Calculated properties

r2SCAN meta-GGA gives Pb₂SnS₂Se (P3m1) (remark: doubtful) a hole conductivity effective mass (directional harmonic mean) of 0.104 mₑ.
r2SCAN meta-GGA gives CsSr₂SbO (P4/mmm) (remark: doubtful: the gap is so narrow that the bands may be inverted) a hole conductivity effective mass (directional harmonic mean) of 0.240 mₑ.
r2SCAN meta-GGA predicts that MgAg₂SiTe₄ (I4̄) has a hole conductivity effective mass (directional harmonic mean) of 0.359 mₑ.
mBEEF gives BaMgSbH (P3m1) a hole conductivity effective mass (directional harmonic mean) of 0.678 mₑ.
r2SCAN meta-GGA gives Li₂LuYSe₄ (P2/m) a hole conductivity effective mass (directional harmonic mean) of 0.708 mₑ.
r2SCAN+D3(BJ)-ATM gives GaAl₄N₅ (Imm2) (remark: doubtful) a hole conductivity effective mass (directional harmonic mean) of 0.892 mₑ.
mBJ predicts that HgZn₂S₃ (R3m) has a hole conductivity effective mass (directional harmonic mean) of 0.674 mₑ.
r2SCAN meta-GGA predicts that SnGe₃RuP₄ (P1) has a hole conductivity effective mass (directional harmonic mean) of 1.123 mₑ, an ω_max(Γ) of the simulation cell of 398.7 1/cm and a mixing energy relative to Ge₄RuP₄ and Sn₄RuP₄ in the P1 structure of 35.34 meV atom⁻¹.
TM predicts that CdZn₂SeTe₂ (P3m1) has a hole conductivity effective mass (directional harmonic mean) of 0.220 mₑ.
GGA-PBEsol predicts that K₃NaH₂O₂Cl₂ (Pm) (remark: doubtful) has a hole conductivity effective mass (directional harmonic mean) of 2.945 mₑ.
r2SCAN meta-GGA gives Zn4S2SeTe (Cm) a hole conductivity effective mass (directional harmonic mean) of 0.373 mₑ, a Hill-averaged shear modulus GH of 30.04 GPa, a VRH-averaged elastic modulus E of 78.07 GPa, a Poisson's ratio (Voigt–Reuss–Hill average) of 0.300 and an aggregate compressional wave velocity VP of 4.623 km/s.
LMBJ gives BaSnSSe (Pmm2) a hole conductivity effective mass (directional harmonic mean) of 0.278 mₑ.
r2SCAN+D3(BJ) predicts that MgAu₂S₄ (I4₁/a) has a hole conductivity effective mass (directional harmonic mean) of 1.066 mₑ.
GGA-PBEsol gives FrBrCl (C2/m) (remark: doubtful) a hole conductivity effective mass (directional harmonic mean) of 1.312 mₑ.
r2SCAN+D3(BJ) predicts that Ba₃SrTe₂Br₄ (Pm) has a hole conductivity effective mass (directional harmonic mean) of 0.942 mₑ, an ω_max(Γ) of the simulation cell of 139.8 1/cm and a mixing energy relative to Sr₂TeBr₂ and Ba₂TeBr₂ in the R3̄m structure of 3.813 meV atom⁻¹.
SCAN+rVV10 predicts that Al2Ga2N3P (Cm) has a hole conductivity effective mass (directional harmonic mean) of 0.363 mₑ.
r2SCAN meta-GGA predicts that NaFe₂IO₆ (R3) has a hole conductivity effective mass (directional harmonic mean) of 1.500 mₑ and a maximum atom-resolved spin moment of 3.886 μB.
r2SCAN meta-GGA gives Pb₂HgS₂Se (P3̄m1) a hole conductivity effective mass (directional harmonic mean) of 0.533 mₑ.
DFT-LDA predicts that BAl₃Sb₄ (P4̄m2) (remark: doubtful: the gap is so narrow that the bands may be inverted) has a hole conductivity effective mass (directional harmonic mean) of 0.153 mₑ.
N12 predicts that MgCd₃Hg₂S₆ (P3m1) has a hole conductivity effective mass (directional harmonic mean) of 0.344 mₑ, a Hill-averaged shear modulus GH of 18.77 GPa, a VRH-averaged elastic modulus E of 50.86 GPa, a C11 of 85.11 GPa and a C12 of 48.60 GPa.
MN12-L predicts that CaZn7O8 (P3m1) has a hole conductivity effective mass (directional harmonic mean) of 0.557 mₑ.
TASK gives Bi₂Se₂IBr (Pm) a hole conductivity effective mass (directional harmonic mean) of 1.632 mₑ.
DFT-LDA gives CsZnInF₆ (P312) (remark: doubtful) a hole conductivity effective mass (directional harmonic mean) of 5.268 mₑ.
mTASK gives Al₅P₃Sb₂ (I4̄m2) (remark: doubtful) a hole conductivity effective mass (directional harmonic mean) of 0.319 mₑ.